{"formula": "(111) Heusler Ru2TaGa surface", "sg": "Fm-3m", "xc": "r2SCAN+rVV10", "surface energy [J/m²]": 3.55}
{"formula": "NaTi3Ru3AlBi", "sg": "I-4m2", "xc": "r²SCAN", "net magnetic moment [μB per atom]": 0.00}
{"formula": "La2O2(CN2)", "sg": "P-3m1", "case": "(10-11) surface", "xc": "DD-RSH-CAM, as a correction to r2SCAN+rVV10", "ionisation energy by DD-RSH-CAM [eV]": 6.60, "electron affinity by DD-RSH-CAM [eV]": 0.51}
{"formula": "AgAuSc2O4", "sg": "Pmmn", "xc": "HSE", "calculated band gap [eV]": 3.19}
{"formula": "Hf15TaGe16", "sg": "Cm", "xc": "r²SCAN", "net magnetic moment [μB per atom]": 0.00}
{"formula": "Sc2Ti6N7", "sg": "P4332", "case": "dilute Cu impurity", "xc": "r²SCAN", "heat of solution of Cu [eV]": 3.28, "heat of solution of Cu at saturation [eV]": 3.35, "change of volume by one atom of Cu [Å³]": 10.8, "excess of the heat at saturation over that from the element [eV]": 0.07}
{"formula": "Ga2Al2GeSb2Te", "sg": "C2", "xc": "r2SCAN+rVV10", "bulk modulus [GPa]": 56}
{"formula": "(11-20) TaNb3N4 surface", "sg": "P-6m2", "xc": "r²SCAN", "surface energy [J/m²]": 3.16}
{"formula": "KAg", "sg": "Pm-3m", "xc": "r2SCAN+rVV10", "formation energy [eV per atom]": 0.20}
{"formula": "(10-11) MgHfS2 surface", "sg": "P63/mmc", "xc": "r²SCAN", "surface energy [J/m²]": 1.26}
{"formula": "Ti2PbO", "sg": "Cmcm", "xc": "r²SCAN", "net magnetic moment [μB per atom]": 0.00}
{"formula": "NiGa2O4", "sg": "P21/m", "xc": "r2SCAN+U", "net magnetic moment [μB per atom]": 0.00}
{"formula": "Y2Pd8Si3As2", "sg": "Cmce", "xc": "r²SCAN", "formation energy [eV per atom]": -0.89}
{"formula": "(100) Ti3O4 surface", "sg": "C2/m", "case": "on: cation", "xc": "r2SCAN+U", "remark": "with the H2O split", "adsorption energy of H2O on a metal or metalloid ion [eV]": -0.88}
{"formula": "YAuO3", "sg": "Pbcm", "xc": "HSE", "calculated band gap [eV]": 3.78}
{"formula": "Sc2GaAlO6", "sg": "P21/c", "xc": "r²SCAN", "volume [Å³ per atom]": 9.6}
{"formula": "LiBiAl6V8O32", "sg": "R3", "xc": "r2SCAN+rVV10", "volume [Å³ per atom]": 12.1}
{"formula": "Cs2BaSrI6", "sg": "P21/c", "xc": "r2SCAN+U ΔSCF, scaled to measurement", "estimated energy of Ce³⁺'s lowest 4f-5d absorption [eV]": 3.28}
{"formula": "(0001) Ti2ZnN surface", "sg": "P-3m1", "xc": "r²SCAN", "work function [eV]": 4.45}
{"formula": "Ga3BN4", "sg": "Cm", "xc": "r²SCAN", "net magnetic moment [μB per atom]": 0.00}
{"formula": "ThRh2As", "sg": "Pna21", "xc": "r2SCAN+rVV10", "volume [Å³ per atom]": 18.3}
{"formula": "ScReRu2Si4", "sg": "P-1", "xc": "r²SCAN", "bulk modulus [GPa]": 202}
{"formula": "EuMg3(BF4)8", "sg": "P-1", "xc": "r2SCAN+rVV10", "volume [Å³ per atom]": 11.3}
{"formula": "GeO2", "sg": "I4/m", "xc": "HSE", "calculated least direct gap [eV]": 4.15, "experiment": "GeO2 (rutile, P42/mnm): band gap = 4.6 eV"}